Simulation summary

amorphous In-Zn oxide (In:Zn = 1:1), O atom (bonded to 2 In and 2 Zn; 2.99 Å from the defect) at an O vacancy holding one H (charge +1; as H on metal; the missing O was bonded to 2 In and 2 Zn; nearest metals Zn at 1.9 Å, In at 2.1 Å, Zn at 2.6 Å, In at 3.0 Å and In at 3.6 Å) | r2SCAN meta-GGA (remark: not checked against measurements; a learned potential made the glass; without the cell's charged background, about 0.2 eV higher per unit of positive charge; with the core hole its sign may differ) | O 1s binding energy shift in the initial-state approximation, relative to the O mean in the pristine film 0.26 eV | ΔEB(O 1s, initial state) with respect to the same site in the defect-free cell 0.04 eV
In3AlAs4 (P-43m), Ag on Al's site, an ordered alloy | DD-RSH-CAM | zero-phonon line for electron capture in charge state -1 0.63 eV | Franck-Condon shift dFC for capture of an electron by a center of charge -1 0.14 eV | average phonon energy for electron capture in charge state -1 17 meV | lower limit of the Huang-Rhys parameter for electron capture at q = -1 8.1 | classical ΔEb for nonradiative electron capture at charge -1 0.42 eV | luminescence band maximum for radiative capture of an electron by the defect with charge -1 0.49 eV
an adatom of Au on free-standing monolayer WSe2 (2H) under 2% biaxial compression | r²SCAN+rVV10 (remark: not checked against measurements) | binding energy of the free neutral atom to the sheet (positive if bound) 0.94 eV
TaN (P-6m2), Os_i diffusion | RPBE on r²SCAN geometries (remark: not checked against measurements) | activation energy for migration within the (001) plane 1.66 eV | upper bound on the migration barrier for three-dimensional diffusion 3.33 eV | solution energy at the highest saddle point, relative to bulk Os 13.93 eV
diamond cubic Si (Fd-3m), Pt on Si's site next to interstitial Li, net spin 1 μB at charge 0 and 2 μB at charge -1 | DD-r²SCAN + one-dimensional multiphonon theory with HSE06 coupling (remark: the spin is unsure; such values missed their lab check badly, and real capture can be far faster) | σn (direct multiphonon, 300 K, q = 0) 1.5e-16 cm²
zinc-blende ZnS, nitrogen atom occupying a sulfur lattice site, spin magnetic moments of 1 and 0 μB in charge states 0 and -1, respectively | HSE06 hybrid DFT (remark: such energies were too low in their lab check) | photon energy of vertical emission on electron capture at charge 0, if radiative 1.26 eV | vertical optical transition energy for hole ionization at q = 0 2.12 eV
amorphous gallium zinc oxide with an atomic Ga:Zn ratio of 5:1, O atom (bonded to 3 Ga at 1.85 to 1.91 Å), melt-quench model no. 4, without defects | LAK on r²SCAN geometries (remark: such values missed their lab check; a learned potential made the glass) | ¹⁷O quadrupole coupling constant (C_Q) 5.13 MHz
AlInP2 (P-4m2), antimony atom occupying an indium lattice site | r2SCAN meta-GGA | Sb–P nearest-neighbour bond length for charge +2 2.52 Å | magnitude of the Sb displacement from its lattice site for defect charge +2 0.00 Å | Sb–P nearest-neighbour bond length for charge +1 2.61 Å | magnitude of the Sb displacement from its lattice site for defect charge +1 0.01 Å | Sb–P nearest-neighbour bond length for charge 0 2.68 Å | magnitude of the Sb displacement from its lattice site for defect charge 0 0.04 Å
silanol-terminated SiO2(101) in the α-cristobalite structure, αOH = 4.9 OH/nm² (single silanols only), reaction O-Cu(dmap)* + HCOOH → O-Cu(O2CH)* + Hdmap (co-reactant's ligand exchange; following O-H* + Cu(dmap)2 → O-Cu(dmap)* + Hdmap; the grafted Cu is bonded to one O and one OH of the surface; dmap = 1-dimethylamino-2-propoxo), 1.63 nm² slab cell | r²SCAN+rVV10 (remark: the reference surface relaxed to a lower form) | net Bader charge of the reacting Cu atom at the saddle point 1.16 e | net Bader charge of the reacting N atom at the saddle point -1.03 e | net Bader charge of the reacting H atom at the saddle point 0.65 e
isolated Mo adatom on Al(111) with 25% Pt in the top layer | r²SCAN+rVV10 (remark: this method missed its lab check on metal adatoms; the adatom is metastable, as it's lower once it enters or rearranges the surface; the added element's arrangement is assumed) | adatom adsorption energy, E_ads = E(slab+atom) − E(slab) − E(atom) -2.484 eV
hydroxylated α-Al2O3(0001), with 15.3 bridging OH per nm², reaction O-Ta(NtBu)(NEt2)2* + H2O → O-Ta(NtBu)(NEt2)(OH)* + HNEt2 (co-reactant's ligand exchange; following O-H* + Ta(NtBu)(NEt2)3 → O-Ta(NtBu)(NEt2)2* + HNEt2; the grafted Ta is bonded to one O and two OH of the surface), 1.37 nm² cell | r²SCAN+rVV10 | product bond length r(Ta–O) for the newly formed bond 1.95 Å
a-In–Ga–Zn–O with cation ratio In:Ga:Zn = 2:3:1, O atom (bonded to 1 In and 2 Ga; 3.95 Å from the defect) at an O vacancy (charge 0; the missing O was bonded to 2 In and 2 Ga; nearest metals Ga at 1.6 Å, In at 2.0 Å, In at 2.2 Å, Ga at 2.2 Å and Zn at 3.5 Å) | HSE06 on r²SCAN geometries (remark: such values missed their lab check; a learned potential made the glass) | ¹⁷O quadrupole coupling constant (C_Q) 6.02 MHz
F transfer to the surface (WOF4* → WOF3* + F*) on the Si-terminated (112) slab of tetragonal WSi2 with a preadsorbed Cl layer of 6.4 atoms nm⁻², simulation cell of 1.24 nm² in the surface plane | harmonic transition-state theory on rev-vdW-DF2 (remark: this method missed its lab check on clean surfaces' barriers; the layer has a lower arrangement that the search missed; the surface itself rearranges; may include a further rebuilding of the surface; may be too fast, as any rise to the separated fragments isn't counted) | log10(sr) at 300 °C, with sr the reactive sticking coefficient without blocking by the layer -7.1
bilayer of MoSiGeN4 (N-Si-N-Mo-N-Ge-N from the bottom) on MoSiGeN4 (N-Ge-N-Mo-N-Si-N from the bottom) midway between AbBcBbA BcCaCcB and AbBcBbA CaAbAaC stacking, stacking written from the bottom layer up, anion sites capitalized | HSE06-D3(BJ) on r²SCAN+rVV10 geometries (remark: not checked against measurements; sensitive to the layer spacing, which this method didn't relax) | energy relative to AbBcBbA BcCaCcB stacking 19.02 meV per unit cell
a-In–Ga–Zn–O with cation ratio In:Ga:Zn = 1:3:2, O atom (neighbours Ga at 1.85 Å (which has 4 O), Zn at 2.07 Å (5 O), In at 2.09 Å (5 O); 2.43 Å from the defect) at an O vacancy (charge +2; the missing O was bonded to 1 In and 2 Ga; nearest metals Ga at 2.4 Å, In at 2.5 Å, Ga at 2.5 Å, Zn at 2.9 Å and Zn at 3.3 Å) | r²SCAN ΔSCF (remark: not checked against measurements; a learned potential made the glass; without the cell's charged background, about 0.2 eV higher per unit of positive charge) | O 1s BE shift vs. mean O BE of the defect-free film -0.06 eV
OsSi (Pm-3m), random distribution of Os on the Si sublattice, 6.1 per 100 lattice sites, i.e. 12% of the Si sublattice, ferromagnetic initialization | DFT (PBEsol) (remark: relaxed without spin) | mass per unit volume 15.2 g/cm3 | ΔV/V0 vs. the defect-free crystal with equal site count (uncertainty ≥ 0.5 percentage points) 2.6 %